First-principles data

According to r²SCAN ΔSCF on r²SCAN+rVV10 geometries, a surface O atom (bonded to O and 4 La; 2.3 Å below the adsorbate-free surface's top heavy atom) beside reacted XeF2 (split into Xe (on La) and 2 × F (on La)) on bare hexagonal La2O3(0001) (coverage 0.83 per nm²) (remark: its lab check passed, but had no case like this; the substrate's O line converged slowly; other products may be lower) has an O 1s initial-state shift vs. the substrate line of 2.49 eV.
At the r²SCAN with a full core hole level, an O atom (neighbours Ga at 1.84 Å (which has 4 O), Ga at 1.88 Å (4 O), Ga at 1.98 Å (5 O), In at 2.53 Å (6 O); 2.4 Å from the defect) at an O vacancy (charge +2; the missing O was bonded to 1 In, 2 Ga and 1 Zn; nearest metals In at 2.1 Å, Zn at 2.3 Å, Ga at 2.4 Å, Ga at 2.4 Å and In at 2.8 Å) in amorphous mixed oxide of indium, gallium and zinc in the atomic proportions 1:3:2 (remark: such values missed their lab check; a learned potential made the glass) shows a change in oxygen K-edge X-ray absorption onset energy from that of the same atom without the defect of 0.43 eV and an E_centroid(with defect) − E_centroid(without defect) for the same atom's O K-edge absorption of -0.51 eV.
At the r²SCAN level, Sb migration by the vacancy mechanism in NbN in P-6m2 (on Nb's site, paired with a vacancy of Nb) shows a Bader atomic charge of antimony in the transition-state configuration of 1.06 e, a local magnetic moment on Sb in the transition state of 0.01 μ_B, a relaxation volume ΔV_rel at the transition state of 3.7 Å³, a shortest Sb–N separation in the transition-state geometry of 2.22 angstrom and a shortest Sb–Nb separation in the transition-state geometry of 2.80 angstrom.
At the LAK on r²SCAN geometries level, F-43m AlAs containing 3.4×10²⁰ cm⁻³ of Se_As defects (1.56% of As sites) (periodically repeated neutral dopants, lattice constants fixed at the undoped r2SCAN values, no SOC) (remark: the same calculation in HSE06 missed its lab check) shows a Drude effective mass of the dopant-free host with as many conduction electrons, modelled with rigid bands of 0.404 m0 and an unscreened plasma frequency ħω_p (rigid-band model of the undoped host, same electron density) of 1.08 eV.
According to r²SCAN, an O atom (bonded to 3 In and 1 Ga at 1.90 to 2.25 Å) in amorphous mixed oxide of indium, gallium and zinc in the atomic proportions 2:3:1 (defect-free quenched configuration #8) (remark: such values missed their lab check; a learned potential made the glass) has a C_Q(¹⁷O) of 2.55 MHz and an electric-field-gradient (EFG) asymmetry η of 0.42.
According to PBEsol on r²SCAN+rVV10 geometries, the short-circuited TiN(111)/Pca2_1-Hf₀.₅Zr₀.₅O₂(001)/TiN(111) heterostructure with each electrode terminated by its Ti plane (8 cation planes thick, ordered alloy, rock-salt TiN strained to fit the film, abrupt single-domain model, polarization counted from cubic fluorite, with 1 O added for each outermost cation at its top interface, polarized toward the top interface) (remark: not checked against measurements; a band edge is near the Fermi level in r2SCAN+rVV10, so carriers may spill into the film; electrons in the film probably pin an interface's barrier; the reference film became distorted at an interface) has a top-contact Schottky barrier for electrons minus that of the stoichiometric contact of -0.05 eV.
At the r²SCAN+rVV10 level, the band of the Mo-F stretch of F bonded to Mo (one mode per cell) at the reacting site after the step O-H* + (O)2MoF4* → (O)3MoF3* + HF (earlier: MoF6 binds at O-H and loses F as HF, then the grafted group loses F as HF to another O-H) on surface-hydroxylated α-Al₂O₃(0001) with bridge-bonded OH at an areal density of 15.3 nm⁻² (1.4 nm² per periodic cell) (remark: the product may have lower forms; less sure, as it couples to atoms that were held) shows a proportion of the band due to the named motion of 72 %.
At the rev-vdW-DF2 with HSE06 band edges level, Pd on Mo's site in 3R-MoS2 in R3m (with the pure elements as reservoirs) (remark: a lower state may be missing; not checked against measurements) shows an E_form (EF at midgap) of 4.93 eV and a most stable charge state with the Fermi level at midgap of -1 e.
At the rev-vdW-DF2//r²SCAN+rVV10 level, F-covered Mo(100) at a coverage of 2.5 F atoms/nm², starting from the clean surface (0.79 nm² slab cell) (remark: r2SCAN+rVV10 missed its lab check on level shifts; r2SCAN+rVV10's magnetism here may be an artefact) shows a change in surface work function compared with the surface before modification of 0.42 eV.
At the HISS + transition-state theory with a kT/h prefactor level, an In DB (neighbors: 2 As, 1 O) near the Al₂O₃/InAs(001) interface (In-terminated InAs) (0.7 Å into the InAs from interface 2, the lower cation-terminated (001) face of InAs against Al2O3, total charge +1, reaction: In-H + H in a bond of the channel → bare In + H2) (remark: one path at one site in one model; not checked against measurements) shows a common logarithm of the forward rate coefficient in s⁻¹, with zero-point correction, at 125 °C of 3.1, a common logarithm of the forward rate coefficient in s⁻¹, with zero-point correction, at 400 °C of 7.4, a common logarithm of the zero-point-corrected back-reaction rate in s⁻¹ at 125 °C of -5.8 and a common logarithm of the zero-point-corrected back-reaction rate in s⁻¹ at 400 °C of 2.1.
At the rev-vdW-DF2//r²SCAN+rVV10 level, the reaction N-H* + SiMe2Cl2 → N-SiMe2Cl* + HCl (first ligand exchange) on β-Si₃N₄(0001) surface with 6.0 NH₂/nm² and 6.0 NH/nm² (A_cell = 1.50 nm²) (remark: r2SCAN+rVV10 missed its lab check on barriers) shows a forward barrier from the adsorbed state of 0.69 eV and a ΔETS (vs. separated reactants) of 0.27 eV.
At the rev-vdW-DF2 level, SiHCl3 adsorbed on Si-terminated CoSi2(111) precovered with 3.6 CO per nm² (1.12 nm² cell) shows a q_ads (Bader) of 0.00 e, a ΔΦ_ads of -0.48 eV and a top harmonic vibrational frequency of the adsorbed species of 2239 cm⁻¹.
At the GGA-PBEsol level, Si-site Cl at the coincidence heterointerface of CoSi₂(111) (Si termination) with TaN(0001) (WC prototype, Ta termination) (Γ = 1/0.86 atoms/nm², 7:12 interface supercell, twisted by 10.9°, TaN lattice strained -2.2% and -2.2%) (remark: not checked against measurements; an idealized interface, with no sites tried inside the TaN) shows an E_seg at the most stable segregation site, relative to a substitutional site in bulk CoSi₂ (negative if bound) of -1.01 eV.
At the HSE level, V_O–N complex near the a-HfO₂/a-In₂O₃ interface (2.0 Å into the a-HfO₂ from interface 1) (remark: one site in one model; the passivant doesn't stay bonded at the defect) shows a spin-only total magnetic moment of the supercell, charge state +5 of 0.00 μ_B, a d(N–O), shortest bond of the N atom, q = +5 of 1.238 angstrom and a net atomic charge on the N atom from IAO population analysis, charge state +5 of 0.34 e.
According to HSE06 ΔSCF on r²SCAN+rVV10 geometries, a surface Al atom (bonded to 3 N, and to N of the adsorbate; 0.1 Å above the adsorbate-free surface's top heavy atom; one of 2 alike) beside intact adsorbed Hf(NMe2)4 on clean (101̄0) surface of AlN (coverage = 0.59/nm2) (remark: its lab check passed, but had no case like this; partly dissociated, with a bond stretched by over 18%; its calibration, in a metal, may not carry over) has an Al 2p3/2 BE (vs. E_vac of the adsorbate-free surface, one-point calibration to experiment) of 77.28 eV.
According to GGA-PBEsol, the step along [011] on the (100) surface of Ni in Fm-3m (unreconstructed, one layer high, from the vicinal (3 -1 1) surface with terraces 3.7 Å wide, for the Ni atom with 10 neighbours within 2.94 Å) has an outward relaxation perpendicular to the vicinal surface relative to the bulk-terminated position of 0.05 angstrom, a mean bond-length relaxation (d − d_bulk)/d_bulk of -0.3 %, a centre of the occupied d band (εd − EF) of -1.91 eV and a magnetic moment on the atom of 0.68 μ_B.